Simulation summary

Task: estimate the hybrid DFT (HSE06) result for monoclinic K2 Ni1 O4 Pb1 in C2.
Answer: calculated least direct gap 1.86 eV and calculated band gap with spin-orbit coupling 1.77 eV